Calculations on a random alloy of Nb0.25Ta0.75As (space group I41md) with r2SCAN yield a mixing energy of -1.1 meV/atom, an interaction parameter of -0.012 eV per shared site, a density of 11.16 g/cm³ and a volume above Vegard's law of 0.0 %. Calculations on a disordered solid solution of LuV$_x$Ni$_{1-x}$O$_3$ (x = 0.875) (space group Pnma) with r²SCAN+U yield a mixing energy of -24.1 meV/atom, an interaction parameter of -1.102 eV per shared site, a net spin moment of 0.38 μB/atom, a density of 8.41 g/cm³ and a volume above Vegard's law of 0.0 %.